Relaxed structures from a DFT study of the aqueous cleavage of the Si-Si bond of SiH(SiH3)2-SiH3 (a cluster model of silicon) by OH⁻; 1 further explicit water

They can include metastable forms and fragments. Learned potentials proposed many of the starting structures.

The reactants' complex (13 H, 2 O and 4 Si atoms, charge -1, singlet), relaxed in B3LYP-D4 in a continuum of water:
19
pbc="F F F"
Si -2.319 -1.099 -0.741
Si -1.154 0.038 0.947
Si -0.592 2.188 0.19
Si 0.69 -1.248 1.621
O 1.742 -0.302 -2.377
O 2.939 0.889 -0.476
H -2.741 -2.45 -0.285
H -3.529 -0.344 -1.161
H -1.431 -1.259 -1.925
H -2.053 0.195 2.128
H 0.361 2.853 1.116
H 0.011 2.134 -1.165
H -1.827 3.015 0.118
H 1.635 -0.452 2.447
H 0.206 -2.393 2.44
H 1.418 -1.793 0.448
H 0.839 -0.548 -2.129
H 3.376 0.197 0.04
H 2.428 0.38 -1.234

The products' complex (13 H, 2 O and 4 Si atoms, charge -1, singlet), relaxed in B3LYP-D4 in a continuum of water:
19
pbc="F F F"
Si -2.432 0.668 -0.222
Si -0.47 0.256 -1.487
Si 1 2.025 -0.927
Si 0.016 -1.587 2.155
O 0.171 -1.205 -1.338
O 2.723 -1.364 -0.853
H -2.176 0.93 1.223
H -3.409 -0.459 -0.284
H -3.135 1.876 -0.751
H -0.912 0.587 -2.891
H 2.205 2.083 -1.807
H 0.316 3.347 -1.053
H 1.501 1.935 0.474
H 1.035 -2.561 1.695
H -1.288 -1.879 1.517
H 0.452 -0.21 1.832
H -0.133 -1.712 3.629
H 1.722 -1.3 -1.017
H 2.815 -1.431 0.108

An intermediate (13 H, 2 O and 4 Si atoms, charge -1, singlet), relaxed in B3LYP-D4 in a continuum of water:
19
pbc="F F F"
Si -2.118 1.094 -0.909
Si 0.326 -0.155 -0.442
Si 1.129 1.976 -0.946
Si -0.559 -0.328 1.71
O 1.818 -1.122 -0.329
O 1.302 -3.687 0.444
H -3.273 0.116 -0.795
H -2.277 1.531 -2.355
H -2.698 2.298 -0.19
H -0.225 -1.022 -1.52
H 2.619 2.125 -0.886
H 0.739 2.413 -2.317
H 0.572 2.971 0.013
H 0.332 -1.011 2.704
H -0.838 1.027 2.266
H -1.841 -1.09 1.736
H 2.485 -0.768 0.28
H 1.001 -3.614 1.362
H 1.506 -2.755 0.174

An intermediate (13 H, 2 O and 4 Si atoms, charge -1, singlet), relaxed in B3LYP-D4 in a continuum of water:
19
pbc="F F F"
Si 0.22 2.337 -1.765
Si -0.907 0.574 -0.698
Si -0.162 -1.469 -1.596
Si -0.34 -2.278 2.158
O 1.317 2.401 1.851
O -0.628 0.678 0.941
H -0.174 3.663 -1.217
H -0.099 2.323 -3.219
H 1.692 2.189 -1.612
H -2.366 0.706 -0.992
H -0.267 -1.389 -3.082
H 1.266 -1.709 -1.259
H -0.959 -2.644 -1.155
H -1.492 -3.253 1.947
H -0.115 -2.541 3.643
H 0.778 -3.162 1.619
H 0.631 1.761 1.545
H -0.54 -0.248 1.407
H 2.146 2.061 1.484
